Q: What does r2SCAN+rVV10 give for CsTlPb2Br6 (R3, No. 146)?
A: The field gradient Vzz (Cs) is 4.25 ×10²¹ V/m², the field gradient's asymmetry (Cs) is 0.00, the quadrupole coupling size (Cs) is 0.352 MHz, the highest NQR line (Cs) is 0.076 MHz, the field gradient Vzz (Tl) is 2.56 ×10²¹ V/m² and the field gradient's asymmetry (Tl) is 0.00.

Q: What does r²SCAN give for Fe2Pd8Bi (C2/m, No. 12)?
A: The magnetic moment is 0.75 μB per atom.

Task: estimate the r²SCAN result for MoRu4Al3 (P4/mmm).
Answer: mean interband ε2 from 800 to 2500 nm 17

Q: What does r²SCAN give for BaPd4Si12 (Im-3, No. 204)?
A: The interband ε2 (0.5 eV) is 117, the interband ε2 (0.75 eV) is 70, the interband ε2 (1 eV) is 41, the interband ε2 (1.25 eV) is 31, the interband ε2 (1.5 eV) is 21 and the interband ε2 (2 eV) is 21.

Task: estimate the r²SCAN result for Y6Ru2Ag (Immm, No. 71).
Answer: permittivity at 633 nm (ε1) -1.2 and permittivity at 633 nm (ε2) 21

Task: estimate the r²SCAN result for SrSiP2 (I-42d).
Answer: field gradient Vzz (P) 5.78 ×10²¹ V/m² and field gradient's asymmetry (P) 0.53

Task: estimate the r²SCAN result for Na10O3Br4 (I4/mmm).
Answer: electron mass (in the ab plane) 0.34 m_e and electron mass (along c) 0.35 m_e

Q: What does r²SCAN give for Tl6SeO12 (R-3, No. 148)?
A: The electrons per atom (filled shells, Tl 6s) is 0.8, the band centre from the Fermi level (filled shells, Tl 6s) is -5.25 eV, the electrons per atom (filled shells, Tl 6p) is 0.7, the band centre from the Fermi level (filled shells, Tl 6p) is -3.12 eV, the electrons per atom (filled shells, Se 4p) is 1.5 and the band centre from the Fermi level (filled shells, Se 4p) is -5.77 eV.

Q: What does r²SCAN give for Cs2Cu(SeO4)2 (P-1, No. 2)?
A: The magnetic moment is 0.00 μB per atom.

Q: What does r²SCAN give for ScZr5P6 (C2/m, No. 12)?
A: The interband ε2 (0.5 eV) is 42, the interband ε2 (0.75 eV) is 16, the interband ε2 (1 eV) is 11, the interband ε2 (1.25 eV) is 8.4, the interband ε2 (1.5 eV) is 6.7 and the interband ε2 (2 eV) is 7.6.

Q: What does r²SCAN give for Sr3Al4Sn2 (P-62m, No. 189)?
A: The resistivity times mean free path along worst axis is 32.7 ×10⁻¹⁶ Ω m².

Q: What does r²SCAN give for YZrF7 (P21, No. 4)?
A: The mean Bader charge (Y) is 2.45 e, the mean Bader charge (Zr) is 2.91 e and the mean Bader charge (F) is -0.77 e.

Task: estimate the r²SCAN result for Sr4Nb2O9 (P63/m, No. 176).
Answer: elastic constant (C11) 180 GPa, elastic constant (C12) 88.2 GPa, elastic constant (C13) 57.8 GPa, elastic constant (C33) 114 GPa and elastic constant (C44) 41.3 GPa

Task: estimate the r2SCAN+U shifted to the HSE06 gap result for BaTi4O6 (Pmm2, No. 25).
Answer: refractive index at long wavelengths 3.82, electronic permittivity 14.6, refractive index at 589 nm 2.41, birefringence at long wavelengths 0.283, birefringence at 589 nm 0.635 and onset of direct absorption at 1 per μm 0.64 eV

Task: estimate the r²SCAN result for SrNbIr2Al (I-4m2, No. 119).
Answer: mean interband ε2 from 800 to 2500 nm 29

Task: estimate the r2SCAN+rVV10 result for BiAuS2 (Cm, No. 8).
Answer: bulk over shear modulus 2.37, longitudinal sound speed 2.39 km/s, transverse sound speed 1.24 km/s, mean sound speed 1.39 km/s, Debye temperature 143 K and minimum lattice thermal conductivity 0.32 W/(m K)